Simulation summary

With transition-state theory on rev-vdW-DF2//r²SCAN+rVV10, we obtain for the reaction O-H* + MoF6 → O-MoF5* + HF at a full inhibitor layer of acetic acid (bound by AcOH + OH* → C2H3O2* + H2O; 3.4 per nm²) on amorphous SiO2 with 4.1 OH per nm² (1.45 nm² cell, gas at 10 Pa) (remark: not checked against measurements; one patch of a glass that a learned potential made; the slab has a lower form; with estimated vibrations) a log10 of the site-normalized net reaction rate in s⁻¹ at 250 °C, with competing channels neglected of -19.4, a log10 of the site-normalized net reaction rate in s⁻¹ at 400 °C, with competing channels neglected of -15.4 and a log10 of the site-normalized net reaction rate in s⁻¹ at 550 °C, with competing channels neglected of -12.8.